Compound, Symmetry, System, Functional, Remark, Result
tetragonal mercury indium gallium telluride HgInGaTe4, #82, +1.5% biaxial strain in the (001) plane, HSE06@PBE, -, calculated E_gap 1.2 eV
CoPdPt2Ge2Si2, I4mm, +1% biaxial strain in the (001) plane, GGA-PBEsol, -, DOS near E_F (about ±0.2 eV) 0.217 states/eV per atom; E(ε) − E(0) 2.299 meV per atom; avg. in-plane stress (+ = tension) 2.606 GPa
orthorhombic scandium manganese osmium boride Sc2Mn2Os3B4, #55, -, GGA-PBE, -, enthalpy of formation -0.5 eV atom⁻¹
rhombohedral intermetallic AgCuAl2, #160, -, PET-OMat-S (machine-learned potential), -, cell volume per atom 16 Å3/atom
Sb2Se2Te, -, "isolated sheet, +2.25% biaxial strain in its plane", GGA-PBEsol, doubtful, E_vac − E_CBM 5.1 eV
tetragonal vanadium titanium molybdenum silicide VTi2MoSi8, #123, -, PET-OMat-S (machine-learned potential), without LO-TO splitting, top zone-centre optical mode 365 cm⁻¹
trigonal intermetallic Fe8PtNi3, #164, "+1.5% uniaxial strain along [0001], other dimensions held", MACE-MPA-0 (machine-learned potential), -, "E(ε) − E(0) 2.300 meV per atom; σ (uniaxial, tension positive) 3.953 GPa"
Al2S3, P-3m1, -, PET-OMat-S+D3(BJ) (machine-learned potential), -, K_0 50 GPa
tetragonal rubidium lanthanum gold oxide RbLaAu4O8, #82, -1.2% biaxial strain in the (001) plane, WC, doubtful, directional harmonic mean hole mass ⟨1/m_h*⟩⁻¹ 3.354 mₑ
AgGaTe2, I-42d, -, GGA-PBEsol, without LO-TO splitting, top zone-centre optical mode 200 cm⁻¹
monoclinic copper indium aluminum oxide Cu3In2AlO6, #12, +3% biaxial strain in the (001) plane, SevenNet-0 (machine-learned potential), -, cell volume per atom 13 Å3/atom
monoclinic hafnium zirconium molybdenum nitride HfZr2MoN4, #12, -, SCAN, -, DOS near E_F (about ±0.2 eV) 0.169 states/eV per atom